Calculations on MoSn3S7Se (P3m1) with rVV10 yield a density of states within about 0.4 eV of the Fermi level of 0.309 states/eV per atom.
Calculations on GaAlB2Sb4 (Pmm2) with optPBE-vdW yield a lowest optical phonon at the zone centre (negative if imaginary) of 63.38 cm⁻¹.
Calculations on rock-salt HfC (Fm-3m) (+3% biaxial strain in the (111) plane) with HISS+SOC (remark: without LO-TO splitting) yield a highest zone-center phonon frequency of 378 cm-1.
With HSE06, we obtain for MgZn5CdSe7 (Cm) a lowest optical phonon at the zone centre (negative if imaginary) of 35.36 cm⁻¹.
Calculations on Sr2MnSnO6 (I4/m) (under biaxial strain of +1.2% in the (001) plane) with HSE06 yield a lattice constant a of 5.574 Å, a lattice constant c of 7.835 Å, a density of 6.069 g/cm³, a mean distance to the nearest neighbour of 2.058 Å, a shortest distance from O to its first shell of neighbours of 1.888 Å and a longest distance from O to its first shell of neighbours of 2.056 Å.
With HSE06, we obtain for Sc3As2S (P-3m1) (under biaxial strain of +2.4% in the (0001) plane) a density of states within about 0.2 eV of the Fermi level of 0.260 states/eV per atom, an energy relative to the unstrained cell of 12.45 meV/atom and a mean in-plane stress, positive in tension of 4.087 GPa.
Calculations on LaPtCu4 (F-43m) with PBEsol yield a bulk modulus of 135 GPa.
Calculations on NbF2Cl2 (P2/c) (under 4.5 GPa) with r2SCAN+rVV10 yield a volume of 17.0 Å³/atom.